Calculated properties

## low clinoenstatite MgSiO<sub>3</sub>, (110) slab
r2SCAN meta-GGA results
surface formation energy: 1.11 J/m2

## TiCu<sub>2</sub>P (I4<sub>1</sub>/amd), (116) slab
r2SCAN meta-GGA results
surface formation energy: 1.37 J/m2

## K<sub>2</sub>PtAs<sub>2</sub> (Cmcm), (010) slab
r2SCAN meta-GGA results
surface formation energy: 0.26 J/m2

## Ta4Nb2W3 (P-3m1), (01-12) surface
r2SCAN meta-GGA results
surface formation energy: 2.96 J/m2

## Zr<sub>4</sub>SiC<sub>3</sub> (P6<sub>3</sub>/mmc), (10-12) slab
r2SCAN meta-GGA results
surface formation energy: 2.30 J/m2

## Y<sub>6</sub>In<sub>2</sub>N (Fm-3m), (100) slab
r2SCAN meta-GGA results
surface formation energy: 1.02 J/m2

## CaIrO3 (Pnma), (001) surface
r2SCAN meta-GGA results
surface formation energy: 1.50 J/m2

## ThTiO<sub>4</sub> (I4<sub>1</sub>/amd), (310) slab
r2SCAN+rVV10 results
surface formation energy: 1.13 J/m2

## InSbSe (R-3m), (01-18) slab
r2SCAN+rVV10 results
remark: perhaps lowered by a distortion
surface formation energy: 0.04 J/m2

## Cu<sub>2</sub>Al<sub>2</sub>Te<sub>3</sub>S (C2), (101) slab
r2SCAN meta-GGA results
surface formation energy: 0.42 J/m2

## Mg<sub>2</sub>Zn<sub>7</sub> (R-3m), (10-14) slab
r2SCAN meta-GGA results
remark: perhaps lowered by a distortion
surface formation energy: 0.91 J/m2

## TiTaN (P2/m), (11-1) slab
r2SCAN meta-GGA results
surface formation energy: 2.57 J/m2

## Rh<sub>2</sub>Ga<sub>5</sub> (C2/c), (110) slab
r2SCAN meta-GGA results
surface formation energy: 1.03 J/m2

## Zr3N2 (Immm), (103) surface
r2SCAN+rVV10 results
surface formation energy: 1.87 J/m2

## W4Co2C (Fd-3m), (110) surface
r2SCAN meta-GGA results
surface formation energy: 3.29 J/m2

## sodalite-type Ca<sub>4</sub>Al<sub>6</sub>O<sub>13</sub>, (321) slab
r2SCAN+rVV10 results
remark: may be polar
surface formation energy: 1.60 J/m2